tetragonal SrTiO3 (I4/mcm), Ir on Ti's site, charge 0, spin 1/2, about C1 symmetry by HSE06 (remark: some of the distortion may be the host's own) => net spin on all the Ir atoms 0.65 electrons, net spin on all the O atoms 0.35 electrons, net spin on all the Sr atoms 0.00 electrons, net spin on all the Ti atoms 0.00 electrons
short-circuited Mo(110)/HfO2(001)/Mo(110) capacitor with a polar Pca2_1 film, 8 cation planes thick, bcc Mo strained to fit the film, abrupt single-domain model, polarization counted from cubic fluorite, with 1/2 H added for each outermost cation at its top interface, polarized away from the top interface by r²SCAN+rVV10 (remark: not checked against measurements) => shift of the top interface's electron barrier from the stoichiometric interface's -0.12 eV
silicon, defect pair of a sulfur substitutional and a gallium substitutional, charge 0, spin 1/2, about C3v symmetry, nucleus: Si with 4 Si at 2.36 Å, 5.88 Å from the atom with the most spin, mean of 3 alike by r²SCAN on HSE06 geometries (remark: probably depends on the cell's size; the isotropic part lacks core polarization) => isotropic ²⁹Si hyperfine coupling a -16.3 MHz, axial ²⁹Si hyperfine coupling b (A∥ = a + 2b) -0.29 MHz
fragmentation SiI2N(CH3)2(a) → N(CH3)2(a) + SiI2(a) on (210)-oriented HfSi with silicon termination (axis convention b < c < a) by RPBE//rev-vdW-DF2 (remark: not checked against measurements) => reaction energy (each species adsorbed separately) 0.10 eV
monoclinic hafnium oxide, defect pair of a hydrogen interstitial defect and a substitutional indium impurity at the hafnium site, overall spin moment 1 μB when the defect charge is +1, 0 μB when it is 0 by HSE06 (remark: from an extrapolated curve; such values missed their lab check) => relaxation energy (charge +1, from the geometry of charge 0) 1.17 eV, Huang Rhys factor (charge +1, from the geometry of charge 0) 35
orthorhombic iridium monosilicide (Pnma), substitutional copper impurity at the iridium site by optB86b-vdW on r²SCAN geometries (remark: not checked against measurements) => solution energy (against bulk Cu and bulk Ir) 0.66 eV
am-SiO2 with a surface OH concentration of 4.1 per nm², Ru atom (bonded to 3 O of the surface) of the adsorbed product of the step O-H* + O-Ru(EtCp)* → (O)2Ru* + EtCpH (earlier: Ru(EtCp)(dmpd) binds at O-H and loses dmpd as Hdmpd; dmpd = 2,4-dimethylpentadienyl), surface coverage 0.69 nm⁻² by r²SCAN ΔSCF on r²SCAN+rVV10 geometries (remark: its lab check passed, but had no case like this; one small patch, and a learned potential made the glass; the surface is metastable, as it has a lower form; its calibration, in a metal, may not carry over; the product may have lower forms; less sure, as electrons probably drifted into a level that the hole pulls down; about the mean of a spin-split line; functionals disagree widely; less sure for a transition metal in a compound) => core-level Ru 3d5/2 binding energy (from the vacuum level of the adsorbate-free surface, calibrated to one measured line) 288.76 eV
Al (Fm-3m), Os migration by the vacancy mechanism, on Al's site, paired with a vacancy of Al by RPBE on r²SCAN geometries (remark: not checked against measurements) => migration barrier (in all three dimensions) 1.95 eV, top of the highest hop in which the guest moves (above the lowest guest-vacancy pair) 1.95 eV, solute-vacancy binding energy (positive if they attract) -0.05 eV
amorphous oxide of Ga and Zn in the atomic ratio 1:5, O atom (bonded to 1 Ga and 2 Zn at 1.85 to 1.93 Å), melt-quench model no. 6, without defects by LAK on r²SCAN geometries (remark: such values missed their lab check; a learned potential made the glass) => quadrupole coupling C_Q of ¹⁷O 3.13 MHz
acac dissociation from adsorbed Al(acac)I2 to AlI2* + acac* on Al-terminated NiAl(100), acac: acetylacetonate by harmonic transition-state theory on rev-vdW-DF2 (remark: this method missed its lab check on barriers; a lower path, on which other bonds change too, may exist; only an estimate, as no saddle converged) => log10 of the forward rate constant in s⁻¹ (200 °C) 4.9, log10 of the forward rate constant in s⁻¹ (300 °C) 6.4, log10 of the forward rate constant in s⁻¹ (400 °C) 7.4, log10 of the reaction probability per collision from the gas (300 °C) 0.0
interstitial O near the monoclinic HfO2(001)/amorphous SiO2 interface, site in a-SiO2 at 5.4 Å from interface no. 2, coordinated by 2 Si in the 0 state and by 2 Si in the -2 state by HSE06 (remark: one site in one model; a metastable level; the defect moves or rebonds away from this site; this method missed its lab check) => transition level above valence band of monoclinic HfO2 (0/-1) 2.63 eV, transition level below conduction band of monoclinic HfO2 (0/-1) 3.05 eV, transition level above valence band of amorphous SiO2 (0/-1) 3.19 eV, transition level below conduction band of amorphous SiO2 (0/-1) 4.29 eV
*CH3CH(CH2)OH → *CH3C(CH2)OH + *H over W(110) by rev-vdW-DF2 (remark: not checked against measurements) => reaction energy (each species adsorbed separately) -0.68 eV
SnF4(001), ligand transfer F* + Hhfac → hfac* + HF, which hands hfac to a top Sn atom (originally bonded to 6 F), 1.65 nm² cell by rev-vdW-DF2//r²SCAN+rVV10 (remark: not checked against measurements) => energy of the most strongly bound state found (relative to the separated reactants) -0.77 eV, reaction energy (from the most strongly bound state found to the separated products) 0.91 eV
hexagonal zirconium (P6_3/mmc), pure shear stress on the (0001) plane in the [1-100] direction by RPBE (remark: not checked against measurements) => engineering shear strain at the peak stress 15.8 %
As2Se3 in the amorphous state, one CH4 molecule, at the transition state in the bottleneck of one simulation cell, centered 2.2 Å from the nearest atom of the unperturbed glass, shortest contact H···As 2.57 Å by r²SCAN+rVV10 (remark: a learned potential made the glass; one of the path's saddles is unconfirmed, so the barrier may be too low; a lower path may be missing) => harmonic wavenumber of the guest with the glass held still (7th highest mode) 1310 cm-1, harmonic wavenumber of the guest with the glass held still (8th highest mode) 1300 cm-1, harmonic wavenumber of the guest with the glass held still (9th highest mode) 1290 cm-1, harmonic wavenumber of the guest with the glass held still (10th highest mode) 340 cm-1, harmonic wavenumber of the guest with the glass held still (11th highest mode) 310 cm-1, harmonic wavenumber of the guest with the glass held still (12th highest mode) 260 cm-1
a shorted capacitor of wurtzite Al0.75Y0.25N (0001) between Hf(0001) electrodes, 8 cation planes thick, ordered alloy with zigzag chains of the rarer cation, hcp Hf strained to fit the film, single domain, planes counted from the interface that the polarization points away from by r²SCAN+rVV10 (remark: not checked against measurements; the electrode is strained by up to 5.0%; an interface reacted) => density of states at the Fermi level in cation plane 1 0.17 per eV per cation, density of states at the Fermi level in cation plane 2 0.042 per eV per cation, density of states at the Fermi level in cation plane 3 0.0037 per eV per cation, density of states at the Fermi level in cation plane 4 0.00063 per eV per cation, density of states at the Fermi level in cation plane 5 0.00023 per eV per cation, density of states at the Fermi level in cation plane 6 0.0019 per eV per cation
gas-phase dissociative ionization e⁻ + Hf(NMe2)2(OiPr) → Hf(NMe2)(OiPr) + NMe2⁺ (rearranged) + 2 e⁻ by PBE0-D3(BJ)//ωB97X-D3(BJ) (remark: not checked against measurements) => thermochemical threshold energy at 0 K 9.64 eV
amorphous oxide with a metal composition of In:Ga:Zn = 2:1:1, In atom (with a share of the trapped electrons; neighbours O at 2.09, 2.10, 2.21, 2.32 and 2.49 Å; nearest metal In at 2.89 Å; 4.07 Å from the defect) at interstitial H (charge -1; as a hydroxyl; nearest metals Zn at 2.6 Å, In at 2.7 Å, In at 3.0 Å, In at 3.1 Å and In at 3.1 Å) by r²SCAN ΔSCF (remark: not checked against measurements; a learned potential made the glass; metals trap two of the electrons, and in HSE06 such forms are almost never as stable as charge +1; includes a lasting rearrangement of the glass; without the cell's charged background, about 0.2 eV higher per unit of positive charge) => core-level In 3d binding-energy shift (relative to its element's mean in the defect-free film) -0.48 eV
BN (F-43m), S on N's site next to a vacancy of B, charge -1, spin 1/2, about C3v symmetry, nucleus: B with 4 N at 1.55 to 1.57 Å, 6.09 Å from the atom with the most spin, mean of 3 alike by r²SCAN on HSE06 geometries => quadrupole coupling eQVzz/h of ¹¹B -0.22 MHz, net spin on the atom (in its Voronoi cell) 0.002 electrons
amorphous InGaZnO4 surface model (OH coverage = 6.9 nm⁻²), band of the symmetric C-H stretch of CH3 bonded to C (2 modes per cell) at the reacting site before the step O-SiH2(NEt2)* + H2O → O-SiH2(OH)* + HNEt2 (earlier: SiH2(NEt2)2 binds at O-H and loses NEt2 as HNEt2), 1.2 nm² per periodic cell by r²SCAN+rVV10 (remark: not checked against measurements; one small patch, and a learned potential made the glass) => infrared intensity (per cell, field normal to the surface) 9.6 km/mol
amorphous oxide of In and Ga in the atomic ratio 3:1, metal atom (of those within 4 Å) whose 1s level changes most at interstitial H (charge +1) by LAK on r²SCAN geometries (remark: such values missed their lab check; a learned potential made the glass; some sites aren't minima in HSE06; some sites include a lasting rearrangement of the glass) => size of the quadrupole coupling C_Q of ⁷¹Ga (mean over 8 sites where that is Ga) 18.7 MHz, size of the quadrupole coupling C_Q of ⁷¹Ga (lowest of 8 sites where that is Ga) 12.9 MHz, size of the quadrupole coupling C_Q of ⁷¹Ga (highest of 8 sites where that is Ga) 26.5 MHz, scatter (1σ) of the size of the quadrupole coupling C_Q of ⁷¹Ga (over 8 sites where that is Ga) 4.6 MHz, size of the quadrupole coupling C_Q of ⁷¹Ga (mean over the 4 sites where it's bonded to 4 O) 21.0 MHz, size of the quadrupole coupling C_Q of ⁷¹Ga (mean over the 3 sites where it's bonded to 5 O) 16.5 MHz
H2 adsorbed on Ru/Si-terminated CsCl-type RuSi(110) precovered with 14.4 Si per nm², slab cell with a surface area of 0.97 nm² by rev-vdW-DF2 (remark: this method missed its lab check on clean surfaces) => adsorption energy (negative if bound) -0.06 eV
gas-phase ligand-exchange reaction GaHF2 + SiH4 → GaH2F + SiH3F by PBE0-D3(BJ)//ωB97X-D3(BJ) (remark: not checked against measurements) => reaction enthalpy at 298 K -32.8 kJ/mol
monoclinic arsenic telluride, substitutional rhodium impurity at the arsenic site, 4i lattice site, nearest-neighbour shell of 6 Te atoms, mean separation 2.87 Å by DD-RSH-CAM (remark: this charge state isn't settled) => distance from the Rh atom to its nearest neighbour, Te (charge 0) 2.62 Å, displacement of the Rh atom from the lattice site (charge 0) 0.15 Å
CaTiO3 (perovskite, 8 f.u. cell, 2 Ba in place of Ca, 2 Hf in place of Ti), single SQS, unstressed, space group Cc (No. 9) by HSE06 on r²SCAN+rVV10 geometries (remark: not checked against measurements) => computed band gap 4.23 eV
zinc-blende InP (F-43m), Si on In's site next to a vacancy of In, charge -2, atom: Si with 4 P at 2.23 to 2.31 Å, part of the defect by r²SCAN ΔSCF (remark: such values missed their lab check; one k-point can split like atoms by about 0.3 eV; the frozen core may make Si's shifts 10 to 20% too large) => core-level Si 2p binding-energy shift (relative to Si on In's site at charge +1) -0.93 eV, initial-state part of the Si 2p shift (relative to Si on In's site at charge +1) -0.94 eV, final-state (screening) part of the Si 2p shift (relative to Si on In's site at charge +1) 0.01 eV
rutile TiO2 (P42/mnm), Au on Ti's site, net spin 1 μB at charge 0 and 0 μB at charge -1, in a metastable form at charge 0 and -1 by r²SCAN (remark: one charge is never the lowest (negative U); depends on the cell's size; the host also self-traps holes; a lower state was found; such barriers missed their lab check, and real ones can be far lower) => Marcus capture barrier (hole capture at charge -1) 0.00 eV
single adatom of W on Mo(110) with one quarter of its top-layer sites taken by Ti by PBEsol (remark: the same calculation in r2SCAN+rVV10 missed its lab check on metal adatoms; the added element's arrangement is assumed) => adsorption energy from the free atom (negative if bound) -7.314 eV
amorphous oxide with a metal composition of In:Ga:Zn = 1:4:1, Ga atom (bonded to 5 O; 2.87 Å from the defect) at interstitial H (charge -1; as H on metal; nearest metals Zn at 1.8 Å, In at 1.9 Å, Ga at 2.9 Å, Zn at 2.9 Å and In at 3.1 Å) by r²SCAN (remark: not checked against measurements; a learned potential made the glass; usually not the lowest form at this charge; without the cell's charged background, about 0.2 eV higher per unit of positive charge; with the core hole its sign may differ) => initial-state Ga 1s binding-energy shift (relative to its element's mean in the defect-free film) -0.01 eV, initial-state Ga 1s binding-energy shift (relative to the same atom without the defect) 0.07 eV
Ga-for-W substitution in amorphous WSi2, average over sites by PBEsol on r²SCAN geometries (remark: not checked against measurements; a learned potential made the glass; sites were chosen for an easy hop of the host's atom) => barrier to hop into a neighbouring W vacancy 0.57 eV
sellaite (magnesium fluoride), tungsten interstitial defect by DD-RSH-CAM => distance from the W atom to its nearest neighbour, F (charge +6) 1.80 Å, distance from the W atom to its nearest neighbour, F (charge +5) 1.85 Å, distance from the W atom to its nearest neighbour, F (charge +4) 1.93 Å, distance from the W atom to its nearest neighbour, F (charge +3) 2.00 Å, distance from the W atom to its nearest neighbour, F (charge +2) 2.06 Å, distance from the W atom to its nearest neighbour, F (charge +1) 2.12 Å
hexagonal ruthenium (P6_3/mmc), C_i-N_i defect pair, supercell of 96 sites, d(C–N) = 2.68 Å, 2 host neighbors in common, CN(C–Ru) = 6, CN(N–Ru) = 6 by PBEsol on rescaled r²SCAN geometries (remark: not checked against measurements) => binding energy (positive if they attract) -0.358 eV